Formula & Space group & Case & Method & Remark & Result \\
\hline
Fe2Mg2OTe3 & P-4m2 & spins up-down-up-down & LDA+U & - & maximum atom-resolved spin moment 3.280 μB \\
cubic BaZrO3 & Pm-3m & -1% biaxial strain in the (110) plane & SevenNet-l3i5+D3(BJ) (machine-learned potential) & - & strain energy per atom 2.883 meV atom⁻¹; mean in-plane stress (negative in compression) -3.100 GPa \\
Ag2NiY3 & P4/mmm & - & DFT-r2SCAN & - & density of states N(E) averaged over approximately EF ± 0.2 eV 0.733 states/eV per atom; modulus of rigidity (Hill average) 30.78 GPa; E_VRH 81.53 GPa; second-order elastic constant C11 125.5 GPa; second-order elastic constant C12 49.80 GPa; second-order elastic constant C13 57.84 GPa \\
C4H3Cl2NS & P21/c & at 6 GPa & RS-DDH & - & calculated Eg 4.7 eV \\
HgCN2 & P21/c & at 2 GPa & DFT-HSE06 & - & calculated Eg 3.1 eV \\
ordered In0.875Al0.125Sb & Pmm2 & - & DFT-PBEsol & - & calculated Eg 0.0 eV \\
VCsCl3 & P63/mmc & +1.5% biaxial strain in the (0001) plane & AM05+U+SOC & - & maximum absolute m_orb over all atomic sites 0.038 μB \\
C6H6BrN & P21/m & at 3 GPa & rVV10 & doubtful: two programs disagree under rVV10 & average electron effective mass 2.86 m0 \\
C14H14Cl2N2OZn & P-1 & - & DD-RSH-CAM & - & calculated Eg 4.4 eV \\
YMg2AsO6 & R3 & - & DFT-HSE06 & - & mass density 4.732 g/cm3; average nearest-neighbor distance 1.917 angstrom; lattice parameter a 5.178 angstrom; c-axis lattice parameter 13.98 angstrom; average nearest-neighbor distance at the 6-coordinate As site 1.852 angstrom \\
HgMg3TeSe3 & Ima2 & - & DFT-HSE06 & - & formation enthalpy -1.0 eV per atom \\
NbTi2Hf2N5 & R-3m & -1.2% biaxial strain in the (0001) plane & r2SCAN+SOC & - & density of states N(E) averaged over approximately EF ± 0.2 eV 0.341 states/eV per atom \\